Calculated properties

PET-OMat-S (machine-learned potential) gives Hf$_4$C$_3$N (R$\bar{3}$m) (+1.2% biaxial strain in the (11-20) plane) a volume of 12.6 Å³/atom.
Experimentally, MnCO3 (calcite, R-3c) has an ordered moment of 5 μB (for Mn). rSCAN predicts that calcite-type manganese(II) carbonate (spins ferromagnetic) has a largest spin moment on one atom of 4.336 μB.